Computed values

With MEAM (force field), we obtain for the (110) surface plane of L10 CoNi (6.9 Å thick layer) a surface energy γ of 1.96 J/m².
Calculations on a neutral missing Rh atom (v_Rh) in RhCo5Pt2 (space group I4/mmm) (32-atom simulation cell, with respect to the elemental phases) with MACE-MPA-0 (machine-learned potential) yield a formation enthalpy of 1.61 eV.
Calculations on Y6Pd3In22Sn2 (space group P2) (distant pair) with hybrid DFT (HSE06) yield a density of states within about 0.4 eV of the Fermi energy of 0.342 states/eV per atom.
Calculations on MnFe2Pt (space group I4/mmm) with PBEsol+SOC (remark: not the ground state) yield a density of states within about 0.2 eV of the Fermi energy of 0.926 states/eV per atom, a maximum local spin moment of 3.088 μ_B and a maximum absolute site-resolved orbital moment m_orb of 0.073 μ_B.
Calculations on the (101) surface plane of Hf4SiP (space group P4/mcc) (6.0 Å thick layer) with hybrid DFT (HSE06) yield a WF of 3.33 eV.
With optPBE-vdW, we obtain for a neutral missing Cs atom (Va_Cs) in Cs2NaVI6 (space group P-3m1) (simulation box of 30 atoms) a density of states within about 0.4 eV of the Fermi energy of 0.490 states/eV per atom, a spin polarization P close to the Fermi level of 84.89 %, a net spin magnetization integrated over the cell of 5.001 μ_B and a maximum local spin moment of 1.730 μ_B.
With PET-OMat-S (machine-learned potential), we obtain for YScCr2O8 (space group I-4m2) an elastic stiffness constant C44 of 43.74 GPa, a Poisson's ratio (Voigt–Reuss–Hill average) of 0.333, a polycrystalline longitudinal sound velocity of 6.953 km s⁻¹, a transverse elastic wave velocity in the polycrystal of 3.483 km s⁻¹ and a Debye characteristic temperature from elastic data of 497.7 K.
With hybrid DFT (HSE06), we obtain for the (010) surface plane of BaPdO3 (space group C2/m) (5.6 Å thick layer) an E_vac − E_VBM of 5.66 eV.
Calculations on a sheet of YFeF6 (space group C2/m) (2 layers) with r2SCAN+rVV10 yield a mean nearest-neighbour distance of 1.972 Å, a geometric thickness (center to center of the outermost atoms) of 5.854 Å and an average spacing between adjacent layers of 3.580 Å.
With DFT (r2SCAN), we obtain for the (100) surface plane of YPd2Ge2 (space group I4/mmm) (8.4 Å thick layer) a mean nearest-neighbour distance of 2.575 Å, a film thickness measured between the outermost atomic centers of 6.811 Å and a shortest interatomic contact of 2.448 Å.
With DFT (r2SCAN), we obtain for the (10-10) surface plane of AuCrTe2 (space group R-3m) (10.3 Å thick layer) a WF of 4.96 eV.
With r2SCAN+SOC, we obtain for a neutral Mo-on-Pd antisite (next to 2 Mg, 2 Mo and 8 Pd) in MgMoPd6 (space group P4/mmm) (32-atom cell) a density of states within about 0.4 eV of the Fermi energy of 0.585 states/eV per atom.
Calculations on neutral interstitial N (N_i) in SrLaRh2N2 (space group P-4m2) (24-atom simulation cell, with respect to the elemental phases) with hybrid DFT (HSE06) (remark: doubtful: it includes the strain energy of another functional's geometry) yield a formation enthalpy of 1.76 eV.
Calculations on a Pb atom occupying an Ag lattice site (Pb_Ag) in Y3Ag3SnSe8 (space group R-3m) (substitution level 1/6) with DFT (LDA) (remark: doubtful: it includes the strain energy of another functional's geometry) yield a substitution energy E_sub of -0.98 eV.
With DFT (r2SCAN), we obtain for a neutral Ge-on-Pd antisite in Ca3PdGa3Ge2 (space group P31m) (54-atom cell) an average outward displacement of the defect's nearest neighbors of 0.122 Å and a maximum host-atom displacement of 0.167 Å.
With DFT-PBEsol, we obtain for SrB2F8 (space group C2/m) a theoretical largest Eg near the Fermi energy of 8.191 eV and a theoretical occupied-unoccupied gap of 8.191 eV.